Compound	Symmetry	Case	Method	Remark	Result
Ba1 Pd5 Sb4	#82	-	r²SCAN	-	enthalpy of formation -0.57 eV atom⁻¹
Mn1 O4 Pb2	#114	-	r²SCAN+U	-	calculated minimum direct energy gap 1.83 eV; calculated E_g (with SOC) 1.63 eV
Ba2Pd	Fd-3m	-	r²SCAN	-	D_calc 4.56 g/cm3; cohesive energy per atom 3.17 eV atom⁻¹
K4Pd2TeSe2S	Pmm2	(011) surface	r²SCAN+rVV10	may be polar	surface energy 0.52 J m-2